Calculated properties

At the DD-RSH-CAM level, Cs₈Pb₇SnO₁₂ (space group No. 11) shows a calculated E_g (DD-RSH-CAM) of 4.23 eV.